According to ωB97X-D3(BJ), an intermediate of the gas-phase reaction Hf(CH3O)(MeCp)2(CH3) + cyclo[NHSiH2NHSiH2] → Hf(NHSiH2NHSiH2OCH3)(MeCp)2(CH3) (singlet, with both the old and the new bonds; second reactant: a molecular model of a silazane ring of two Si; surface modeled: silicon nitride) has a net charge of the first reactant fragment from Hirshfeld population analysis of 0.19 e.
At the ωB97X-D3(BJ) level, the exit-channel complex of the gas-phase RhCl3 + Al(C2H5)3 → Rh(C2H5)Cl2 + Al(C2H5)2Cl ligand exchange (in the singlet electronic state) shows a net charge of the first reactant fragment from Hirshfeld population analysis of -0.26 e.
At the ωB97X-D3(BJ) level, an intermediate of the gas-phase abstraction RhCl3 + CH3 → RhCl2 + CH3Cl (doublet, with both the old and the new bonds) shows a net charge of the first reactant fragment from Hirshfeld population analysis of -0.17 e and a sum of atomic spin populations over the first reactant of 1.00.
According to ωB97X-D3(BJ), the reactant complex of the gas-phase reaction Al(CH3CH(CH3)O)(CH3)2 + cyclo[NHSiH2NHSiH2] → Al(NHSiH2NHSiH2OCH(CH3)2)(CH3)2 (singlet; second reactant: a molecular model of a silazane ring of two Si; surface modeled: silicon nitride) has a net charge of the first reactant fragment from Hirshfeld population analysis of -0.25 e.
According to ωB97X-D3(BJ), the reactant complex of the gas-phase reaction Ru(cymene) + Si(OH)4 → RuH(OSi(OH)3)(cymene) (triplet; second reactant: a molecular model of a silanol, in a model with no Si-H; surface modeled: silica; cymene: p-cymene) has a net charge of the first reactant fragment from Hirshfeld population analysis of 0.01 e and a sum of atomic spin populations over the first reactant of 1.93.
According to ωB97X-V, the reactant complex of the gas-phase oxidative addition Ru(cymene) + SiH2Cl2 → Ru(SiH2Cl)(cymene)Cl (triplet; cymene: p-cymene) has a net charge of the first reactant fragment from Hirshfeld population analysis of 0.04 e and a sum of atomic spin populations over the first reactant of 2.00.
At the ωB97X-D3(BJ) level, the reactant complex of the gas-phase oxidative addition Ru(cymene) + NH3 → RuH(cymene)(NH2) (triplet; cymene: p-cymene) shows a net charge of the first reactant fragment from Hirshfeld population analysis of -0.18 e and a sum of atomic spin populations over the first reactant of 1.93.
According to ωB97X-D3(BJ), the reactant complex of the gas-phase oxidative addition MoCp(CO)(NO) + H2O → MoHCp(OH)(CO)(NO) (in the singlet electronic state) has a net charge of the first reactant fragment from Hirshfeld population analysis of -0.21 e.
According to ωB97X-D3(BJ), the reactant complex of the gas-phase oxidative addition Ru(PhEt) + HCl → RuH(PhEt)Cl (triplet; PhEt: ethylbenzene) has a net charge of the first reactant fragment from Hirshfeld population analysis of -0.15 e and a sum of atomic spin populations over the first reactant of 1.92.
According to ωB97X-D3(BJ), the reactant complex of the gas-phase reaction MoOF4 + cyclo[NHSiH2NHSiH2] → Mo(cyclo[NSiH2NHSiH2])(OH)F4 (singlet; second reactant: a molecular model of a silazane ring of two Si; surface modeled: silicon nitride) has a net charge of the first reactant fragment from Hirshfeld population analysis of -0.20 e.
According to ωB97X-V, the pre-reaction complex of the gas-phase oxidative addition Ni(CO)3 + HI → NiHI(CO)3 (in the singlet electronic state) has a net charge of the first reactant fragment from Hirshfeld population analysis of -0.18 e.
At the ωB97X-D3(BJ) level, the reactant complex of the gas-phase reaction MoO2Br2 + cyclo[NHSiH2NHSiH2] → MoO2(NHSiH2NHSiH2Br)Br (singlet; second reactant: a molecular model of a silazane ring of two Si; surface modeled: silicon nitride) shows a net charge of the first reactant fragment from Hirshfeld population analysis of -0.20 e.
At the ωB97X-D3(BJ) level, the reactant complex of the gas-phase reaction MoOF4 + cyclo[NHSiH2NHSiH2] → MoO(cyclo[NSiH2NHSiH2])F3 + HF (singlet; second reactant: a molecular model of a silazane ring of two Si; surface modeled: silicon nitride) shows a net charge of the first reactant fragment from Hirshfeld population analysis of -0.13 e.
At the ωB97X-D3(BJ) level, the reactant complex of the gas-phase oxidative addition Ru(PhEt) + CH3CH2I → Ru(C2H5)(PhEt)I (triplet; PhEt: ethylbenzene) shows a net charge of the first reactant fragment from Hirshfeld population analysis of -0.12 e and a sum of atomic spin populations over the first reactant of 1.84.